H interstitial close to the Ge(001)/GeO₂ interface, 0.1 Å into the Ge from interface 2, bonded to 1 O at charge +1, bonded to 1 O at charge -1 by hybrid DFT (HSE06) (remark: one site in one model; one charge is only metastable; the H stays a proton, with its electrons on the stack's own atoms; this method missed its lab check) => transition level above valence band of Ge (+1/0) 0.92 eV, transition level below conduction band of Ge (+1/0) -0.26 eV, transition level above valence band of amorphous GeO2 (+1/0) 4.09 eV, transition level below conduction band of amorphous GeO2 (+1/0) 1.10 eV